2×2 Al-adatom reconstruction of clean AlN(0001), reaction SiH4(g) → SiH3* + H* (dissociative adsorption; SiH3 goes to the Al adatom and H to the Al rest atom) at an adatom and the nearest rest atom (bare Al and bare Al), in-plane supercell area of 1.00 nm² by HSE06-D3(BJ)//r2SCAN+rVV10 (remark: r2SCAN+rVV10 missed its lab check on barriers; other bonds change too; the product isn't quite the equation's) → reverse barrier (from an intermediate) 1.26 eV
zinc-blende gallium arsenide (#216), zinc on the gallium site (Zn_Ga), charge -1, defect conc. 1E20 cm-3, w/o free-carrier scattering by PBEsol (partly with r2SCAN force constants) + T-matrix and Boltzmann transport (remark: the same calculation in r2SCAN missed its lab check on dopants that give free carriers; the defect's scattering is probably a little low; the change in the bonds probably reaches beyond the atoms calculated) → κL reduction at room temperature 7.6 %, additional thermal resistivity at room temperature 2.3 m K/kW
ZnInGaO4 (R3m), Ca on In's site by DD-RSH-CAM (remark: a lower state may be missing; the host's gap may be too wide; this method missed its lab check) → (0/-1) thermodynamic transition level above the valence band edge 1.62 eV, (0/-1) thermodynamic transition level below the conduction band edge 2.85 eV
pristine Cu(111), ordered monolayer of the phosphonic acid C6H2F5O3P (R-PO(OH)2 → RPO3H* + ½ H2, R = pentafluorophenyl), 3.64 molecules per square nanometre, with 2 in the computational cell by r2SCAN+rVV10 on rev-vdW-DF2 geometries (remark: this kind of calculation missed its lab check; such changes were mostly too negative) → coating-induced work function change 0.00 eV
amorphous In-Ga-Zn oxide (In:Ga:Zn = 1:1:4), Zn atom (bonded to 4 O; 3.86 Å from the defect) at interstitial H (charge -1; as a hydroxyl; nearest metals In at 2.5 Å, Zn at 2.7 Å, Zn at 2.7 Å, Zn at 2.7 Å and Zn at 2.7 Å) by r2SCAN meta-GGA (remark: not checked against measurements; a learned potential made the glass; metals trap two of the electrons, and in HSE06 such forms are almost never as stable as charge +1; includes a lasting rearrangement of the glass; without the cell's charged background, about 0.2 eV higher per unit of positive charge; with the core hole its sign may differ) → initial-state contribution to the Zn 1s binding energy shift from the average over Zn atoms in the defect-free film 0.68 eV, ΔEB(Zn 1s, initial state) with respect to the same site in the defect-free cell 0.15 eV
nitrogen incorporated in place of oxygen in an amorphous oxide of In, Ga and Zn in the atomic ratio 2:1:2, O site, first coordination shell in the undefected structure: 2 Ga (1.82, 1.85 Å) + 1 Zn (1.98 Å) by HSE06 (relaxed in HSE06) (remark: a learned potential made the glass; not checked against measurements, and a related check on crystals missed; one site in one model) → energy change on filling the oxygen vacancy from ½N₂ (charge 0 before and -1 after, Fermi level at the conduction band edge, negative if favourable) 0.18 eV, energy change on filling the oxygen vacancy from ½N₂ (charge +2 before and -1 after, Fermi level at the conduction band edge, negative if favourable) 0.65 eV
β-Si3N4 (P63/m), Ga on Si's site, charge -1, no free-carrier scattering, averaged over directions by PBEsol (partly with r2SCAN force constants) + T-matrix and Boltzmann transport (remark: the same calculation in r2SCAN missed its lab check on dopants that give free carriers; the defect's scattering is probably a little low; this method makes the pure crystal's conductivity far too high; a defect's relative effect may be much too large) → threshold defect concentration (10% decrease in lattice thermal conductivity κ_lat, 300 K) 5.7e+18 per cm³, threshold defect concentration (50% decrease in lattice thermal conductivity κ_lat, 300 K) 8.9e+19 per cm³
single Nb atom on suspended graphene with one C vacancy and N substituted at all 3 rim sites by RPBE on r2SCAN+rVV10 geometries (remark: the same calculation in r2SCAN+rVV10 missed its lab check; the saddle is unconfirmed) → ETS − E_free atom for penetration through the sheet -2.96 eV, energy at the top of the pass-through path measured from the adatom state on the pristine monolayer -2.23 eV